{"formula": "vapor-phase conversion of Pt(CH3)2(CO) into PtH(CH3)2(NH2)(CO) via NH3 oxidative addition", "xc": "CCSD(T)//ωB97X-D3(BJ)", "remark": "the same calculation in ωB97M-V missed its lab check on transition metals' reaction enthalpies; a species has a lower, rearranged form", "enthalpy change from reactants to products at 298 K [kJ mol⁻¹]": 33.4}
{"formula": "gas-phase reaction Cu(OtBu) → Cu(OH) + Me2C=CH2", "xc": "r2SCAN-D4//PBE0-D3(BJ)", "remark": "not checked against measurements", "reaction enthalpy change, ΔH_rxn (298 K) [kJ mol⁻¹]": 67.2}
{"formula": "the gas-phase protolysis MoO2Br2 + CH3OH → MoO2(CH3O)Br + HBr", "xc": "CCSD(T)//ωB97X-D3(BJ)", "remark": "the same calculation in ωB97M-V missed its lab check on transition metals' reaction enthalpies", "enthalpy change from reactants to products at 298 K [kJ mol⁻¹]": 13.0}
{"formula": "gas-phase reaction Al(N(CH3)2)2F → Al(N(CH3)2)2 + F", "xc": "rev-vdW-DF2//PBE0-D3(BJ)", "remark": "not checked against measurements", "molar enthalpy of reaction at 298 K [kJ mol⁻¹]": 663.8}
{"formula": "gas-phase reaction Zr(MeCp)2Me(OMe) + H2O → Zr(MeCp)2Me(OH) + MeOH", "xc": "CCSD(T)//PBE0-D3(BJ)", "remark": "not checked against measurements", "reaction enthalpy change, ΔH_rxn (298 K) [kJ mol⁻¹]": 14.9}
{"formula": "the gas-phase abstraction Pt(MeCp)(CH3)3 + H → Pt(MeCp)(CH2)(CH3)2 + H2", "xc": "PW6B95-D3(BJ)//ωB97X-D3(BJ)", "remark": "the same calculation in ωB97M-V missed its lab check on transition metals' reaction enthalpies", "enthalpy change from reactants to products at 298 K [kJ mol⁻¹]": -17.7}
{"formula": "gas-phase ligand exchange MoH2Cp2 + Al(C2H5)3 → MoH(C2H5)Cp2 + AlH(C2H5)2", "xc": "ωB97M-V//ωB97X-D3(BJ)", "remark": "not checked against measurements", "enthalpy change from reactants to products at 298 K [kJ mol⁻¹]": 67.6, "reaction free energy ΔG at 100 °C and 1 bar [kJ mol⁻¹]": 69.5, "reaction free energy ΔG at 200 °C and 1 bar [kJ mol⁻¹]": 69.3, "reaction free energy ΔG at 300 °C and 1 bar [kJ mol⁻¹]": 69.0, "reaction free energy ΔG at 400 °C and 1 bar [kJ mol⁻¹]": 68.6}
{"formula": "gas-phase reaction SiF2I2 → SiF2I + I", "xc": "optB88-vdW//PBE0-D3(BJ)", "molar enthalpy of reaction at 298 K [kJ mol⁻¹]": 285.4}